DFT results

LAK on r²SCAN geometries gives an O atom (bonded to 1 In, 1 Ga and 1 Zn; 3.09 Å from the defect) at an O vacancy holding one H (charge +1; as H on metal; the missing O was bonded to 1 In, 1 Ga and 2 Zn; nearest metals Ga at 1.9 Å, Zn at 2.0 Å, In at 2.3 Å, Zn at 2.6 Å and Ga at 3.5 Å) in InGaZnO4 in a low-density amorphous state at 5.53 g/cm³ (remark: such values missed their lab check; a learned potential made the glass) a quadrupole coupling C_Q of ¹⁷O of 4.57 MHz.